formula	space group	case	experiment	functional	remark	result
Ti3NbAl4	C2, monoclinic	-	-	r²SCAN	-	density 4.376 g/cm³; mean distance to the nearest neighbour 2.708 Å; lattice constant a 9.445 Å; lattice constant b 5.065 Å; lattice constant c 5.680 Å; β of the conventional cell 105.8 °
Pb3ZnSeTe3	Pm	-	-	r²SCAN	-	density 6.740 g/cm³; mean distance to the nearest neighbour 2.754 Å; lattice constant a 7.072 Å; lattice constant b 4.474 Å; lattice constant c 8.945 Å; β of the conventional cell 90.25 °
TaW2MoSi8	Cmmm	-	-	r²SCAN	-	density 8.810 g/cm³; mean distance to the nearest neighbour 2.613 Å; lattice constant a 6.448 Å; lattice constant b 15.79 Å; lattice constant c 3.218 Å; mean distance from the Ta site to its 10 nearest neighbours 2.649 Å
BaSnF6	Fm-3m, cubic	+1.6% biaxial strain in the (001) plane	-	r²SCAN	-	density 3.148 g/cm³; mean distance to the nearest neighbour 2.053 Å; shortest distance from Ba to its first shell of neighbours 2.574 Å; longest distance from Ba to its first shell of neighbours 2.651 Å; strain normal to the (001) plane -0.265 %
Al3TaO7	C222_1, orthorhombic	-	-	r²SCAN	-	density 5.626 g/cm³; mean distance to the nearest neighbour 1.868 Å; lattice constant a 7.296 Å; lattice constant b 9.507 Å; lattice constant c 6.364 Å; mean distance from the Al site to its first shell of neighbours 2.100 Å
Na3In3Se4S2	C2/m, monoclinic	-	-	r²SCAN	-	density 4.737 g/cm³; mean distance to the nearest neighbour 2.764 Å; lattice constant a 6.786 Å; lattice constant b 11.77 Å; lattice constant c 6.963 Å; β of the conventional cell 90.17 °
Sr2LaNbO6	I4/m, tetragonal	-	-	r²SCAN	-	density 5.494 g/cm³; mean distance to the nearest neighbour 2.155 Å; lattice constant a 5.926 Å; lattice constant c 8.658 Å; shortest distance from Nb to another atom 1.996 Å
Co3NCl2I	Pm, monoclinic	-	-	r2SCAN+rVV10	doubtful: two programs disagree under rVV10	density 5.098 g/cm³; lattice constant b 3.511 Å; lattice constant c 6.282 Å; β of the conventional cell 91.39 °
Mg2HgZnSeTe3	Cm, monoclinic	-	-	r²SCAN	-	density 5.176 g/cm³; mean distance to the nearest neighbour 2.641 Å; lattice constant a 14.72 Å; lattice constant b 4.458 Å; lattice constant c 7.702 Å; β of the conventional cell 99.80 °
Cu2HgSnS2TeSe	Cm	-	-	r²SCAN	-	density 6.135 g/cm³; mean distance to the nearest neighbour 2.424 Å; lattice constant a 8.236 Å; lattice constant b 8.219 Å; lattice constant c 7.026 Å; β of the conventional cell 125.3 °
VMo	P4/nmm, tetragonal	4 + 4 superlattice	-	r²SCAN	-	density 8.431 g/cm³; mean distance to the nearest neighbour 2.647 Å; lattice constant a 3.085 Å; lattice constant c 12.16 Å; mean distance from Mo to its 8 nearest neighbours 2.687 Å; mean distance from V to its 8 nearest neighbours 2.632 Å
TiAg2Al	Fm-3m, cubic	-	-	GGA-PBEsol	-	density 7.485 g/cm³; mean distance to the nearest neighbour 2.756 Å; lattice constant a 6.365 Å; mean distance from the Ag site to its 8 nearest neighbours 2.756 Å
D022 MoNi3	I4/mmm, tetragonal	-	-	GGA-PBEsol	-	density 9.868 g/cm³; mean distance to the nearest neighbour 2.500 Å; lattice constant a 3.536 Å; lattice constant c 7.323 Å; mean distance from the Ni site to its 12 nearest neighbours 2.530 Å
RhCo3Al4	P4/mmm, tetragonal	-	-	r²SCAN	-	density 6.834 g/cm³; mean distance to the nearest neighbour 2.470 Å; lattice constant a 2.869 Å; lattice constant c 11.44 Å; mean distance from the Rh site to its 14 nearest neighbours 2.695 Å
Li3WO3F3	R3, rhombohedral	-	-	GGA-PBEsol	-	density 4.997 g/cm³; mean distance to the nearest neighbour 1.913 Å; lattice constant a 5.064 Å; lattice constant c 13.90 Å; mean distance from the Li site to its 6 nearest neighbours 2.087 Å
Ca2Sc3GaTe8	Pm, monoclinic	-	-	r²SCAN	-	density 4.634 g/cm³; mean distance to the nearest neighbour 2.801 Å; lattice constant a 6.000 Å; lattice constant b 11.71 Å; lattice constant c 7.254 Å; β of the conventional cell 113.3 °
MgRuAgSi	F-43m, cubic	-	-	r²SCAN	-	density 7.502 g/cm³; mean distance to the nearest neighbour 2.658 Å; lattice constant a 6.139 Å; mean distance from the Ag site to its 8 nearest neighbours 2.658 Å
W2Nb5	R-3m, rhombohedral	-	-	r²SCAN	-	density 11.45 g/cm³; mean distance to the nearest neighbour 2.783 Å; lattice constant a 4.586 Å; lattice constant c 19.89 Å; mean distance from the W site to its 8 nearest neighbours 2.807 Å
Na3BaCa2P2Sb	Amm2, orthorhombic	-	-	r²SCAN	-	density 3.269 g/cm³; mean distance to the nearest neighbour 2.988 Å; lattice constant a 4.576 Å; lattice constant b 13.64 Å; lattice constant c 7.651 Å; mean distance from Ba to its 15 nearest neighbours 3.630 Å
WCrMo	Fmm2, orthorhombic	-	-	r²SCAN	-	density 12.77 g/cm³; mean distance to the nearest neighbour 2.627 Å; mean distance from Cr to its 14 nearest neighbours 2.821 Å; mean distance from Mo to its 14 nearest neighbours 2.833 Å
TaNbCuAl3	R3m, rhombohedral	-	-	r²SCAN	-	density 7.739 g/cm³; mean distance to the nearest neighbour 2.614 Å; lattice constant a 5.111 Å; lattice constant c 11.90 Å; mean distance from the Ta site to its 16 nearest neighbours 2.981 Å
HfRuN2	Pmma, orthorhombic	-	-	r²SCAN	-	density 11.88 g/cm³; mean distance to the nearest neighbour 2.199 Å; lattice constant a 5.511 Å; lattice constant b 3.023 Å; lattice constant c 5.159 Å; mean distance from the Ru site to its 6 nearest neighbours 2.215 Å
Nb3Se	Pm-3n	-	-	GGA-PBEsol	-	density 8.969 g/cm³; mean distance to the nearest neighbour 2.624 Å; lattice constant a 5.097 Å; mean distance from Se to its 12 nearest neighbours 2.850 Å
CsTl2InBr4	P2/m, monoclinic	-	-	r²SCAN	-	density 5.083 g/cm³; mean distance to the nearest neighbour 3.364 Å; lattice constant a 8.357 Å; lattice constant b 4.831 Å; lattice constant c 8.375 Å; β of the conventional cell 109.4 °
Al2SSe2	Imm2, orthorhombic	-	-	r²SCAN	-	density 3.332 g/cm³; mean distance to the nearest neighbour 2.280 Å; lattice constant a 3.828 Å; lattice constant b 11.40 Å; lattice constant c 5.571 Å; mean distance from the Al site to its 4 nearest neighbours 2.367 Å
Zr6CdGa	Pm-3, cubic	-	-	r²SCAN	-	density 7.071 g/cm³; mean distance to the nearest neighbour 2.844 Å; lattice constant a 5.554 Å; mean distance from the Cd site to its 12 nearest neighbours 3.109 Å
OsSi4Sb4	P1, triclinic	-	-	r²SCAN	-	density 6.333 g/cm³; mean distance to the nearest neighbour 2.468 Å; lattice constant a 5.510 Å; lattice constant b 6.268 Å; lattice constant c 6.848 Å; mean distance from the Sb site to its 4 nearest neighbours 2.641 Å
YZrSb	P4/nmm, tetragonal	-	-	r²SCAN	-	density 6.549 g/cm³; mean distance to the nearest neighbour 3.080 Å; lattice constant a 4.311 Å; lattice constant c 8.237 Å; mean distance from the Zr site to its 8 nearest neighbours 3.052 Å
SnPbTe2	R-3m, rhombohedral	-	-	r²SCAN	-	density 7.178 g/cm³; mean distance to the nearest neighbour 3.210 Å; lattice constant a 4.562 Å; lattice constant c 22.38 Å; mean distance from the Sn site to its 6 nearest neighbours 3.193 Å
Ti2AlC	R-3m	-	Ti2AlC (211 MAX phase, P63/mmc): density 4.1 g/cm³	r²SCAN	-	density 4.019 g/cm³; mean distance to the nearest neighbour 2.302 Å; lattice constant a 3.056 Å; lattice constant c 20.65 Å; shortest distance from Al to another atom 2.896 Å
YInNb2O8	P2, monoclinic	-	-	r²SCAN	-	density 5.780 g/cm³; mean distance to the nearest neighbour 1.959 Å; lattice constant a 5.013 Å; lattice constant b 5.719 Å; lattice constant c 5.192 Å; β of the conventional cell 92.76 °
HfZn3	P6_3/mmc, hexagonal	-	-	r²SCAN	-	density 9.942 g/cm³; mean distance to the nearest neighbour 2.703 Å; lattice constant a 5.785 Å; lattice constant c 4.317 Å; mean distance from the Hf site to its 12 nearest neighbours 2.839 Å